Calculated properties

Mn4Fe2AlPb [#139] | GGA-PBEsol (remark: doubtful) | net magnetic moment μ 1.55 Bohr magnetons per atom
Mg3Mn2FePt6 [#65] | HSE (remark: not the ground state; doubtful: the run may have ended in a false, metastable or unconverged electronic or spin state) | net magnetic moment μ 1.10 Bohr magnetons per atom
Pt3Rh [P-6m2], on the lattice of Pt3Au | WC | net magnetic moment μ 0.00 Bohr magnetons per atom
Fe4Pd6ZnAg [#139] | v2-sregTM | net magnetic moment μ 1.15 Bohr magnetons per atom
α-O [C2/m], at 1.5 GPa | HSE06+D3(BJ) | net magnetic moment μ 1.00 Bohr magnetons per atom
Sr8Co3Ru [#221], on the lattice of Sr8RuIr3 | r²SCAN (remark: doubtful) | net magnetic moment μ 0.41 Bohr magnetons per atom
L10 MnAl | LDA+SOC | net magnetic moment μ 1.14 Bohr magnetons per atom
Tl2NiBr5 [#107] | HSE | net magnetic moment μ 0.12 Bohr magnetons per atom
ZrVBr6 [#162], at 1.5 GPa | r2SCAN+D3(BJ)-ATM | net magnetic moment μ 0.00 Bohr magnetons per atom
CoCd2O3 [#9] | HSE12 (remark: not the ground state) | net magnetic moment μ 0.50 Bohr magnetons per atom
ZnFeSb [#129], on the lattice of CuFeSb | optB86b-vdW | net magnetic moment μ 0.73 Bohr magnetons per atom
Co4Ti3Ni [#229] | optB88-vdW | net magnetic moment μ 0.02 Bohr magnetons per atom
Mg2CoZn2Cd [C2/m] | LDA | net magnetic moment μ 0.00 Bohr magnetons per atom
FePtNi2B2 [#42] | r2SCAN+rVV10 | net magnetic moment μ 0.45 Bohr magnetons per atom
Co3Pt [#221] | GGA-PBEsol | net magnetic moment μ 1.37 Bohr magnetons per atom
Cs2KMoI6 [#225] | r²SCAN | net magnetic moment μ 0.30 Bohr magnetons per atom
CuCrO2 [#63] | vdW-DF-cx+U | net magnetic moment μ 0.00 Bohr magnetons per atom
VPd2Pt [P4/mmm], -2.4% biaxial strain in the (100) plane, other dimensions held | r2SCAN+SOC | net magnetic moment μ 0.33 Bohr magnetons per atom
Fe7Al2 [P-3m1], +1.2% biaxial strain in the (0001) plane | HSE12s | net magnetic moment μ 2.37 Bohr magnetons per atom
MgNiO2 [I41/amd] | AM05 (remark: not the ground state) | net magnetic moment μ 0.29 Bohr magnetons per atom
TaMnIr2 [P4/mmm] | r²SCAN (remark: doubtful: it relaxed to a cell whose proportions differ from the given one's by over 8%) | net magnetic moment μ 0.91 Bohr magnetons per atom
CoCuAu8 [#65] | GGA-PBEsol (remark: not the ground state) | net magnetic moment μ 0.14 Bohr magnetons per atom
Y2Fe2Ga [#71] | r²SCAN | net magnetic moment μ 0.70 Bohr magnetons per atom
VCrTi2Ta2C6 [#5] | r2SCAN+rVV10 (remark: doubtful) | net magnetic moment μ 0.10 Bohr magnetons per atom